Calculated properties

With rev-vdW-DF2//r2SCAN+rVV10, we obtain for the reaction O-AlMe2* + iPrOH → O-AlMe(OiPr)* + CH4 (co-reactant's ligand exchange; following O-H* + AlMe3 → O-AlMe2* + CH4; the grafted Al is bonded to one O and one OH of the surface) on low-cristobalite SiO<sub>2</sub>(101) carrying 4.9 single (Q³) SiOH groups per 100 Å² (1.63 nm² cell) (remark: not checked against measurements) a pre-reaction adsorption energy (negative = energetically favorable) of -1.08 eV, a ΔE<sub>rxn</sub> (separated reactants → separated products) of -1.12 eV, a reaction energy from separated reactants to separated products at the most favorable site found of -2.00 eV, a ΔE (separated reactants → adsorbed products, before desorption) of -1.36 eV and an E<sub>des</sub> of the gas-phase product of 0.23 eV.
With RPBE//r2SCAN+rVV10, we obtain for the reaction NH3 → NH2* + H* (dissociative adsorption) on Pd(111) clean surface (1.05 nm² cell) (remark: not checked against measurements; its electronic state is in doubt) a ΔE<sub>ads</sub> before reaction (negative if bound) of -0.43 eV and an energy of the product relative to the separated reactants of 0.19 eV.